SCAN+rVV10 run on AlRh2NiC [P4/mmm] finished: enthalpy of formation = -0.3 eV atom⁻¹
HSE06 hybrid DFT run on MgTi2Cr [P4/mmm] finished: enthalpy of formation = 0.3 eV atom⁻¹
HSE06 hybrid DFT run on AlAu2Cd [P4/mmm, No. 123] finished: enthalpy of formation = -0.2 eV atom⁻¹
AM05 run on CsCl-type cobalt monosilicide [Pm-3m, No. 221] (remark: doubtful: it includes the strain energy of another functional's geometry) finished: enthalpy of formation = -0.6 eV atom⁻¹ [measured: CoSi (P213): formation enthalpy -100.8 kJ/mol (298 K)]